Simulation summary

A15 V3Ir by PBEsol+SOC -> density of states within about 0.4 eV of the Fermi level 0.867 states/eV per atom
fcc Ir (Fm-3m) by DFT-LDA -> density of states within about 0.4 eV of the Fermi level 0.898 states/eV per atom
NbW2MoS8 (Pmm2) by GFN1-xTB (tight binding) -> density of states within about 0.4 eV of the Fermi level 0.327 states/eV per atom
B33 ZrNi by DFT (PBEsol) (remark: doubtful: the average over energy may be far from the value at the Fermi level itself, and can even change the other way) -> density of states within about 0.4 eV of the Fermi level 0.818 states/eV per atom
LaFe4Sb12 (Im-3), Co_Fe, 25% Co by r2SCAN meta-GGA (remark: doubtful: the average over energy may be far from the value at the Fermi level itself, and can even change the other way) -> density of states within about 0.4 eV of the Fermi level 0.100 states/eV per atom
CuPt (P4/mmm) by DFT (PBE) (remark: doubtful) -> density of states within about 0.4 eV of the Fermi level 0.759 states/eV per atom
Pd3PtGe4 (Pm) by DFT (PBE) -> density of states within about 0.4 eV of the Fermi level 0.295 states/eV per atom, energy of mixing from PtGe and PdGe in the Pnma structure -7.778 meV/atom
hcp Pt (P63/mmc), (10-10) surface, 12.0 Å film by DFT (PBEsol) -> density of states within about 0.4 eV of the Fermi level 1.269 states/eV per atom
ordered TiSi0.5Ge0.5 (Pmma) by r2SCAN meta-GGA -> density of states within about 0.4 eV of the Fermi level 0.480 states/eV per atom
TaNb2MoAl12 (Pmmm), V_Al (q = 0) (site 3 of 6), 32-atom cell by DFT (PBEsol) -> density of states within about 0.4 eV of the Fermi level 0.282 states/eV per atom
HfTaC2 (R-3m), Cl_C, 25% Cl by DFT-LDA -> density of states within about 0.4 eV of the Fermi level 0.456 states/eV per atom
Pd3Pt5 (I4/mmm) by DFT-LDA -> density of states within about 0.4 eV of the Fermi level 1.514 states/eV per atom